DFT results

La3Rh7Au2 (space group R-3m) by DFT-r2SCAN -> states at Fermi level with spin-orbit coupling 0.63 per eV per atom
La4P2SeCl (space group P2/m) by r²SCAN+rVV10 -> electrons per atom (filled shells, Se 4p) 4.5, band centre from the Fermi level (filled shells, Se 4p) -4.24 eV, electrons per atom (filled shells, Cl 3p) 5.3, band centre from the Fermi level (filled shells, Cl 3p) -6.86 eV
AmS2Cl2 (space group C2/m) by r²SCAN+rVV10 -> hole density of states mass 5.9 m_e, effective density of valence states at 300 K 3.6e+20 per cm³, distance to the next valence band of its spin 0.01 eV
ZrTi2Pd9 (space group P4/mmm) by DFT-r2SCAN -> states at the Fermi level per eV per atom of its element (Zr 4d) 0.24, states at the Fermi level per eV per atom of its element (Ti 3d) 1.23, states at the Fermi level per eV per atom of its element (Pd 4d) 0.061
Fe2S3O12 (space group P2_1/c, #14) by r²SCAN+U -> Curie temperature 32 K, mean field temperature 47 K, Curie Weiss temperature -78 K, magnon bandwidth 6.0 meV; vs expt.: Curie temperature 28.8 K (monoclinic, L-type ferrimagnetic ordering temperature), Curie-Weiss temperature -82 K (monoclinic, fit above 60 K, magnetic susceptibility)
BiTi4Sb (space group I4mm, #107) by DFT-r2SCAN -> states at the Fermi level 0.52 per eV per atom
Ca2FeB2O6 (space group P-1, #2) by r²SCAN+U -> elastic constant (C24) -9.4 GPa, elastic constant (C25) -7.7 GPa, elastic constant (C26) -17.6 GPa, elastic constant (C34) 1.6 GPa, elastic constant (C35) 10.2 GPa, elastic constant (C36) -3.4 GPa
Mn2NpGe2 (space group I4/mmm, #139) by DFT-r2SCAN -> magnetic moment 0.00 μB per atom
BiZnCa2As (space group P2_1/m, #11) by r²SCAN+rVV10 -> electrons per atom (filled shells, As 4s) 1.8, band centre from the valence band top (filled shells, As 4s) -10.67 eV, electrons per atom (filled shells, As 4p) 4.9, band centre from the valence band top (filled shells, As 4p) -2.25 eV
Co3Sr2O8 (space group P-1, #2) by DFT-HSE06 -> computed least direct gap 2.69 eV
Al2SrPo4 (space group Cccm, #66) by r²SCAN+rVV10 -> mean Bader basin volume (Sr) 22.2 Å³, mean Bader basin volume (Al) 10.1 Å³, mean Bader basin volume (Po) 51.0 Å³
CdY2Cl8 (space group C2/m, #12) by r²SCAN+rVV10 -> formation energy -2.34 eV per atom
TaVCo (space group Imma) by DFT-r2SCAN -> formation energy -0.17 eV per atom
ZrPo (space group P63/mmc) by DFT-r2SCAN -> mean Bader basin volume (Zr) 18.4 Å³, mean Bader basin volume (Po) 34.0 Å³
La4GaTeSe2 (space group P2/m) by r²SCAN+rVV10 (remark: metallic, and in good metals electrons carry most of the heat) -> bulk over shear modulus 2.06, longitudinal sound speed 4.08 km/s, transverse sound speed 2.21 km/s, mean sound speed 2.47 km/s, Debye temperature 236 K, minimum lattice thermal conductivity 0.49 W/(m K)
ZnVGd2As2O2 (space group P-4m2, #115) by DFT-r2SCAN -> nearest neighbours (Gd–O) 2.28 Å, nearest neighbours (V–As) 2.54 Å, nearest neighbours (Zn–As) 2.54 Å
GaPt2Mg6 (space group Immm, #71) by DFT-r2SCAN -> resistivity times mean free path along worst axis 20.9 ×10⁻¹⁶ Ω m²
OsW2B2 (space group Pnnm, #58) by DFT-r2SCAN -> reflectance (450 nm) 55 %, reflectance (550 nm) 58 %, reflectance (633 nm) 60 %, reflectance (650 nm) 60 %
Sn2Au2LaBa (space group P-3m1, #164) by DFT-r2SCAN -> mean Bader basin volume (Ba) 29.4 Å³, mean Bader basin volume (La) 22.4 Å³, mean Bader basin volume (Au) 30.4 Å³, mean Bader basin volume (Sn) 30.9 Å³
MoNb3 (space group Fm-3m, #225) by DFT-r2SCAN -> colour CIELAB (L*) 81, colour CIELAB (a*) 0.00, colour CIELAB (b*) -1, colour CIELAB (C*) 1
Ba8Zn2In3 (space group P2/m) by DFT-r2SCAN -> electrons per atom (filled shells, In 5p) 3.1, band centre from the Fermi level (filled shells, In 5p) -0.96 eV
CdSmCsTe3 (space group Cmcm, #63) by r²SCAN+rVV10 -> distance to the next valence band 0.06 eV
Sr2MgPt3As4 (space group P-4m2) by DFT-r2SCAN -> wavelength (dip in reflectance) 420 nm, reflectance (dip in reflectance) 31 %
Au2BaBr8 (space group I422, #97) by DFT-HSE06 -> computed band gap 1.69 eV